Rb3ZnBr5 (space group Pnma) by r2SCAN+rVV10 => elastic constant (C11) 24.0 GPa, elastic constant (C12) 12.9 GPa, elastic constant (C13) 10.5 GPa, elastic constant (C22) 35.9 GPa, elastic constant (C23) 9.2 GPa, elastic constant (C33) 22.7 GPa
VMoIrPt (space group Pmmm) by r²SCAN => theoretical band gap with spin-orbit coupling 0.00 eV
Ti2Ni9In (space group P4/mmm) by r²SCAN => quadrupole coupling size (In) 25.3 MHz, highest NQR line (In) 4.22 MHz
K3NpSb2Te6 (space group C2/m) by r2SCAN+rVV10 shifted to the HSE06 gap => refractive index at long wavelengths 3.06, electronic permittivity 9.38, refractive index at 589 nm 3.91, birefringence at long wavelengths 0.378, birefringence at 589 nm 0.978, onset of direct absorption at 1 per μm 2.18 eV